According to r2SCAN molecular dynamics, a recoiling O atom in InGaZnO4 (layered, Ga/Zn-ordered structure, axes b < a < c, bonded to 3 In and 1 Zn, 182-atom cell at 0 K, kicked along [-0.74 1 -0.52], 51° from pointing at a bonded neighbour, on a line that passes 0.7 Å from the Ga atom 3.8 Å ahead) (remark: this method missed its lab check in oxides; may be off, as a trajectory didn't conserve energy well; may depend on the k-points and the cell's size; from the kinematics of one head-on collision with a free atom) has a threshold H ion energy for any lasting displacement damage of 73.5 eV, a threshold He ion energy for any lasting displacement damage of 25.6 eV, a threshold B ion energy for any lasting displacement damage of 17.0 eV, a threshold F ion energy for any lasting displacement damage of 16.5 eV, a threshold Ar ion energy for any lasting displacement damage of 20.1 eV and a threshold As ion energy for any lasting displacement damage of 28.3 eV. According to r2SCAN molecular dynamics, a recoil event initiated on the oxygen sublattice of hafnium dioxide (HfO$_{2}$) (monoclinic baddeleyite, a < b < c, β = 99°, bonded to 4 Hf, 192-atom supercell at 0 K, recoil along [1 0.58 -0.25], 31° from pointing at a bonded neighbour, impact parameter 1.0 Å to the O atom 2.8 Å ahead) (remark: this method missed its lab check in oxides; from the kinematics of one head-on collision with a free atom) has a threshold H ion energy for any lasting displacement damage of 153 eV, a threshold He ion energy for any lasting displacement damage of 53.4 eV, a threshold B ion energy for any lasting displacement damage of 35.5 eV, a threshold F ion energy for any lasting displacement damage of 34.5 eV, a threshold Ar ion energy for any lasting displacement damage of 41.9 eV and a threshold As ion energy for any lasting displacement damage of 59.0 eV.